Calculated properties

Within r2SCAN meta-GGA, an electron trapped by its own lattice distortion in orthorhombic strontium tin oxide (Cmcm) (remark: no self-trapped carrier was found) is found to have a trapping energy of 0.00 eV.